Calculated properties

When triclinic C14H14Mn2N2O16P2 (No. 2) is calculated with r2SCAN+rVV10, the magnetization M is 0.00 μB/atom. We ran r2SCAN on orthorhombic intermetallic La3AgGa (No. 63) and found that its magnetization M is 0.31 μB/atom. We ran r2SCAN+U on BaSr2Fe2O6 (I4/mmm) and found that its magnetization M is 0.00 μB/atom. We ran r2SCAN+U on rhombohedral zinc chromium vanadium oxide (Zn2CrV3O8) (No. 148) and found that its magnetization M is 0.21 μB/atom. We ran r2SCAN+rVV10 on triclinic C12H8Br2CuN2O5 (No. 2) and found that its magnetization M is 0.00 μB/atom. We ran r2SCAN+U on monoclinic sodium nickel palladium oxide (Na3NiPd2O6) (No. 12) and found that its magnetization M is 0.00 μB/atom. We ran r2SCAN on tetragonal intermetallic CeZn2Ga2 (No. 139) and found that its magnetization M is 0.00 μB/atom. When weberite-type InNiNa2F7 (No. 62) is calculated with r2SCAN+U, the magnetization M is 0.00 μB/atom. Experimentally, InNiNa2F7 (Imma) has a saturation moment per atom of 0.00245 μB (spontaneous moment, extrapolated to 0 K, magnetisation). We ran r2SCAN+U+rVV10 on triclinic NH4Fe(SO4)2·2H2O (No. 1) and found that its magnetization M is 0.23 μB/atom. We ran r2SCAN+rVV10 on Rb2CuFeSe4 (Fddd) and found that its magnetization M is 0.38 μB/atom. When tetragonal tantalum vanadium germanide (Ta4VGe3) (No. 140) is calculated with r2SCAN, the magnetization M is 0.00 μB/atom. When monoclinic CuLiNa3TeO6 (No. 5) is calculated with r2SCAN, the magnetization M is 0.08 μB/atom. We ran r2SCAN+rVV10 on tetragonal Os2K4OCl10 (No. 139) and found that its magnetization M is 0.00 μB/atom. We ran r2SCAN+U on tetragonal potassium plutonium fluoride (KPuF4) (No. 123) and found that its magnetization M is 0.00 μB/atom. When triclinic potassium mercury zinc fluoride (KHg2ZnF8) (No. 2) is calculated with r2SCAN, the magnetization M is 0.08 μB/atom. When Ag2MnGeS4 (I-42m) is calculated with r2SCAN, the magnetization M is 0.00 μB/atom. When orthorhombic cesium uranium neptunium oxide (CsUNpO6) (No. 74) is calculated with r2SCAN+U, the magnetization M is 0.00 μB/atom. When monoclinic PuCs2O2F4 (No. 12) is calculated with r2SCAN+U, the magnetization M is 0.22 μB/atom. When monoclinic barium copper tin fluoride (Ba2CuSn2F14) (No. 15) is calculated with r2SCAN, the magnetization M is 0.05 μB/atom. We ran r2SCAN+rVV10 on monoclinic rubidium nickel protactinium telluride (RbNiPaTe4) (No. 11) and found that its magnetization M is 0.02 μB/atom. When La12Fe6In (Im-3) is calculated with r2SCAN, the magnetization M is 0.00 μB/atom. When orthorhombic barium cobalt nitride (Ba2Co3N2) (No. 64) is calculated with r2SCAN, the magnetization M is 0.00 μB/atom. We ran r2SCAN on orthorhombic intermetallic WFe3 (No. 71) and found that its magnetization M is 1.55 μB/atom. When orthorhombic intermetallic Sc2CoNiIn4 (No. 38) is calculated with r2SCAN, the magnetization M is 0.00 μB/atom.